When an O atom (bonded to 2 Si at 1.63 to 1.64 Å with an angle of 129°; 6.1 Å into the amorphous SiO2 from the interface) in a stack of amorphous ZrO2 on amorphous SiO2 is calculated with HSE06 ΔSCF (remark: atoms' shifts narrowly missed their lab check; one small model of the interface; includes this model's interface dipole), the O 1s binding energy shift relative to the average inside the amorphous ZrO2 is 1.84 eV.